maslovite (PtBiTe), Br atom occupying a Te lattice site, sublattice concentration 1/8; PBEsol; DOS near E$_F$ (about ±0.4 eV): 0.441 states/eV per atom